Formula & Symmetry & System & Method & Remark & Result & measured \\
\hline
HfZrN₂ & P6̄m2 & C(N) center (next to 6 Hf), 16.7% C & GGA-PBE & - & mean density of states in a window of roughly ±0.4 eV centred on E_F 0.263 states/eV per atom & - \\
zinc-blende CdS & F-43m & neutral Cd interstitial, 32-atom cell & HSE06@PBE & - & calculated maximum bandgap in the neighbourhood of the Fermi energy 1.391 eV; calculated ε(lowest unoccupied) − ε(highest occupied) 1.028 eV & undoped CdS (sphalerite, F-43m): band gap 2.42 eV (298 K) \\
Sb₂S₃ & R3̄m & two-dimensional (2D) nanosheet, 3 layers & PBE+D3(BJ) & - & mean distance to the closest neighbouring atom 2.705 Å; geometric thickness (center to center of the outermost atoms) 24.66 Å; mean interlayer distance 9.084 Å & - \\
Cd3Zn2S5 & Cm & (010) surface, 8.1 Å film & HSEsol & - & electron affinity χ 3.90 eV & - \\
In₂SeS & R3m & two-dimensional (2D) nanosheet, 3 layers & PBE+D3 & - & calculated band gap 0.88 eV & - \\
YAlSc₄In₂N₈ & C2/m & - & r²SCAN & - & mass per unit volume 5.587 g/cc; mean distance to the closest neighbouring atom 2.238 Å; cell parameter a 11.13 Å; b-axis length 6.465 Å; cell length c 6.441 Å; angle β between the conventional lattice vectors a and c 125.1 degrees & - \\
SnSiO4 & C2 & - & PW91 & doubtful: it includes the strain energy of another functional's geometry & E_form -2.02 eV/atom & - \\
Bi7Sb & Pm & middle pair & r²SCAN & doubtful & mean density of states in a window of roughly ±0.4 eV centred on E_F 0.129 states/eV per atom & - \\